formula; symmetry; case; functional; electron affinity χ [eV]; expt.
NbVO5; Cm; (010) surface, slab thickness = 5.6 Å; RPBE; 4.85; -
tetragonal germanium oxide; -; (001) surface, slab thickness = 5.8 Å; PBEsol; 5.93; -
In5GaTe6; -; two-dimensional crystal; AM05; 3.81; -
Al2AsP; P3m1; (11-20) surface, 9.8 Å film; rSCAN; 3.87; -
GeSiO4; P21; (001) surface, slab thickness = 21.1 Å; HSE06@PBE; 4.69; -
rutile HfO2; P42/mnm; (001) surface, 11.2 Å film; PBEsol; 1.97; HfO2 (phase not stated): electron affinity 2.7 eV
potassium yttrium tetrafluoride; R-3m; (11-20) surface, slab thickness = 5.9 Å; rev-vdW-DF2; 2.00; -
2H-SiGe; -; (10-10) surface, 6.8 Å layer with hydrogen surface passivation; PBE; 3.49; -
Mg5CdO6; C2/m; (100) surface, slab thickness = 13.9 Å; PBE; 3.36; -
AgGaSeTe; P3m1; (11-20) surface, slab thickness = 7.7 Å; PBE+D3(BJ); 4.25; -
lithium zirconium nitride; P-3m1; (10-11) surface, slab thickness = 10.0 Å; PBEsol; 2.30; -
cadmoselite (cadmium(II) selenide); -; (10-10) surface, slab thickness = 11.4 Å; HSE06@PBE; 4.42; CdSe (hexagonal, P63mc): electron affinity 4.95 eV
thortveitite (Sc2Si2O7); C2/m; (110) surface, 15.2 Å film; r2SCAN; 2.85; -
InGaNAs; P3m1; (11-20) surface, 3.7 Å film; RPBE+D3; 3.37; -
SiH; P-3m1; sheet, 2 layers; LDA; 3.25; -
SnSi2; P3m1; (11-20) surface, 6.2 Å layer with hydrogen surface passivation; PW91; 3.39; -
CdHgZnS3; Cm; (010) surface, slab thickness = 8.1 Å; PBE+D3; 4.07; -
ilmenite-type MgGeO3; R-3; (11-20) surface, 9.8 Å film; HSE06@PBE; 3.78; -
GeSi2; Imma; (010) surface, 17.5 Å layer with hydrogen surface passivation; PBEsol; 3.77; -
WMoTe4; Cm; sheet, 1 layer; HSE06@PBE; 3.35; -
SnPtS4; C2/m; sheet, 2 layers; LDA; 5.31; -
KNaH2; P4/mmm; (110) surface, slab thickness = 10.3 Å; HSE06; 0.64; -
cubic boron nitride; -; (110) surface, slab thickness = 3.8 Å; HSE06@PBE; 5.26; BN (cubic, F-43m): electron affinity -0.3 eV
BaSeS; Cc; (010) surface, slab thickness = 7.4 Å; PBE+D3; 2.71; -
potassium iodide; -; slab cut parallel to the (001) plane, thickness of about 11 Å, with substitution of the outermost K by Cs; PBEsol; 1.19; -
SnSi2CGe2; Imm2; (100) surface, slab thickness = 3.8 Å; PBEsol; 4.06; -
CdZnPF; P-6m2; (11-20) surface, 8.1 Å film; LDA; 4.52; -
scandium orthotantalate; P-1; (010) surface, slab thickness = 15.3 Å; HSE06; 1.18; -
Sc2Te3; -; sheet; HSEsol; 4.55; -
In2GaAlN4; P3m1; (11-20) surface, slab thickness = 6.7 Å; PBE; 4.46; -
H2NiO2; P-3m1; two-dimensional crystal, 1-layer-thick film; rev-vdW-DF2; 1.88; -
In3Al2PAs4; Cm; (010) surface, slab thickness = 6.3 Å; HSE03; 4.51; -